First-principles data

- TiFe2Co2Au in Imm2, under biaxial strain of +2% in the (001) plane, other dimensions fixed: MVS (remark: doubtful) density of states within about 0.2 eV of the Fermi level 0.661 states/eV per atom, spin polarisation near the Fermi level -33.83 %, largest spin moment on one atom 2.853 μB
- YPd2Al in P6_3/mmc: PET-OMAD-S (machine-learned potential) lowest optical phonon at the zone centre (negative if imaginary) 78.04 cm⁻¹
- LiAuH2 in R-3m, under uniaxial strain of -1% in the [11-20] direction: PBEsol+D3 energy relative to the unstrained cell 0.210 meV/atom, uniaxial stress, positive in tension -0.657 GPa
- ZrW3Se7Te in P3m1: HSE06+D3(BJ) energy of formation -0.7 eV per atom
- YScV2O8 in I-4: r2SCAN meta-GGA calculated band gap 2.9 eV
- CaLa2GeN in P4/mmm: HISS lowest optical phonon at the zone centre (negative if imaginary) 76.05 cm⁻¹
- K2ZnCdSTe2 in Cm: HSE06 hybrid DFT calculated band gap 2.5 eV
- PbPO2Br in I4mm: DFT (PBEsol) hole mass (harmonic mean over directions) 0.787 m_e
- Sr4PbTe5 in I4/m: mBEEF energy of formation -1.6 eV per atom
- K3Ag2AuF6 in C2/m: DFT (PBEsol) volume 21 Å³ per atom
- zinc-blende CdTe in F-43m, under uniaxial strain of +0.5% in the [111] direction: r2SCAN meta-GGA energy relative to the unstrained cell 0.092 meV/atom, uniaxial stress, positive in tension 0.260 GPa
- Lu3ScS3O4 in Amm2: N12-SX calculated band gap 2.9 eV
- HfScZn2 in Fm-3m: DFT-LDA energy of formation -0.3 eV per atom
- W2TaMo3 in P2/m: SevenNet-0 (machine-learned potential) shear modulus (Hill average) 36.31 GPa, Young's modulus (Hill average) 104.0 GPa, Poisson's ratio (Hill average) 0.433, longitudinal speed of sound in a polycrystal 4.660 km/s, transverse speed of sound in a polycrystal 1.604 km/s, elastic Debye temperature 213.7 K
- ordered WSi0.75Ge0.25 in C2/m: r2SCAN meta-GGA volume 15 Å³ per atom
- TaRhAu2 in P4/mmm: r2SCAN meta-GGA volume 16 Å³ per atom